Computed values

When Hf₄ZnSnC₂ [P6̄m2] is calculated with r2SCAN meta-GGA, the electrons per atom (filled shells, Sn 5p) is 2.8, the band centre from the Fermi level (filled shells, Sn 5p) is -3.35 eV, the electrons per atom (filled shells, C 2p) is 3.3 and the band centre from the Fermi level (filled shells, C 2p) is -3.61 eV.

We ran r2SCAN meta-GGA on Ca₃Ni₂Ge₇ [Cmmm] and found that its electrons per atom (filled shells, Ni 3d) is 8.9, its band centre from the Fermi level (filled shells, Ni 3d) is -2.35 eV, its electrons per atom (filled shells, Ge 4s) is 1.6, its band centre from the Fermi level (filled shells, Ge 4s) is -8.45 eV, its electrons per atom (filled shells, Ge 4p) is 3.0 and its band centre from the Fermi level (filled shells, Ge 4p) is -3.08 eV.

When Ce₂SiO₄Te [Pbcm] is calculated with r²SCAN+U, the electrons per atom (filled shells, Ce 5d) is 1.3, the band centre from the valence band top (filled shells, Ce 5d) is -4.33 eV, the electrons per atom (filled shells, Ce 4f) is 1.2, the band centre from the valence band top (filled shells, Ce 4f) is -0.40 eV, the electrons per atom (filled shells, Si 3p) is 0.9 and the band centre from the valence band top (filled shells, Si 3p) is -6.45 eV.

We ran r2SCAN meta-GGA on Na6Mg(SO4)4 [P21/c] and found that its electrons per atom (filled shells, S 3p) is 1.2, its band centre from the valence band top (filled shells, S 3p) is -5.90 eV, its electrons per atom (filled shells, O 2p) is 5.0 and its band centre from the valence band top (filled shells, O 2p) is -2.58 eV.